Computed values

Q: What does r2SCAN give for a 2D sheet of AlAuClBr3?
A: The lattice constant a is 6.389 Å, the lattice constant b is 6.971 Å and the height between the outermost atoms is 3.512 Å.